DFT results

Q: What does rev-vdW-DF2 give for the band of the bend of SiH bonded to three Si (8 modes per cell) at the reacting site before the step Si-H* + SiCl4 → Si-SiCl3* + HCl on Si(100)-(2×1), with one H on each dimer atom (1.2 nm² cell) (remark: not checked against measurements)?
A: The infrared intensity (per cell, field normal to the surface) is 0.9 km/mol.